Computed values

Y2HfPt3Si4 (space group P-4m2), neutral Pt vacancy (8-fold site), 30-atom cell, from the pure elements by DFT-PBEsol => defect formation enthalpy ΔHf 3.53 eV
Pd2Ta (space group Immm), Ti at the Pd position, substituted fraction x = 1/18 by DFT-PBEsol => density of electronic states g(E) within roughly 0.4 eV on either side of the Fermi level 0.671 states/eV per atom
Mo2SeTe3 (space group C2/m), 2D slab, 1-layer by HSE12 => theoretical energy gap 1.74 eV
ThCr2Si2-type Co2LaP2, (101)-oriented surface, t_film = 7.1 Å by DFT-PBEsol => average distance from each atom to its closest neighbor 2.307 Å, vertical distance between the film's topmost and bottommost nuclei 5.960 Å, separation of the closest pair of atoms 2.110 Å
AuGe2LaPd (space group P4/nmm) by DFT-PBEsol => heat of formation -0.81 eV atom⁻¹
YSc2PtGa3Ge2 (space group Amm2), (010) surface, 5.9 Å film by DFT-HSE06 => theoretical energy gap 0.00 eV
Al5Co2 (space group R-3m), (11-20)-oriented surface, t_film = 4.1 Å by PBEsol+DMFT => theoretical energy gap 0.00 eV
Rh2Co8Pt (space group C2/m) by HISS (remark: doubtful: the run may have ended in a false, metastable or unconverged electronic or spin state) => net spin moment 1.73 Bohr magnetons per atom
Cs2AgAuBr3Cl3 (space group Fmm2) by optB88-vdW => mean atomic volume 30.5 Å³ per atom
AuMg4Pd5 (space group P4/mmm) by AM05 => density of electronic states g(E) within roughly 0.2 eV on either side of the Fermi level 0.290 states/eV per atom
Au2PdTi (space group Pmmn), (001)-oriented surface, t_film = 9.9 Å by TM => WF 4.74 eV
Ag4ScY (space group P4/mmm), (101)-oriented surface, t_film = 10.0 Å by DFT-PBEsol => theoretical energy gap 0.00 eV